Computed values

* gas-phase reaction Pb(OEt)2 → Pb(OEt) + OEt: PBE0-D3(BJ) length of the Pb-O bond to the dissociating ligand before dissociation 2.091 Å, Wiberg-Mayer bond order to the leaving group (total) 0.79, relaxed bond force constant k<sub>relaxed</sub> for the bond that dissociates 240 N/m, q<sub>Bader</sub>(leaving ligand) in the reactant -0.63 e, electronic dissociation energy with fragments kept at their geometries in the reactant 315 kJ mol⁻¹
* gas-phase reaction Pb(OiPr)4 → Pb(OiPr)3 + OiPr: PBE0-D3(BJ) length of the Pb-O bond to the dissociating ligand before dissociation 2.069 Å, Wiberg-Mayer bond order to the leaving group (total) 0.70, relaxed bond force constant k<sub>relaxed</sub> for the bond that dissociates 235 N/m, q<sub>Bader</sub>(leaving ligand) in the reactant -0.50 e, electronic dissociation energy with fragments kept at their geometries in the reactant 216 kJ mol⁻¹